DFT results

With HISS, we obtain for interstitial H near the interface of Al2O3 on In-terminated InAs(001) (1.0 Å into the InAs from interface 2, the lower cation-terminated (001) face of InAs against Al2O3, bonded to 1 O at charge +1, bonded to 1 In at charge -1) (remark: one site in one model; shallow levels aren't counted) a q (E_VBM ≤ E_F ≤ E_CBM, InAs) of 1 e.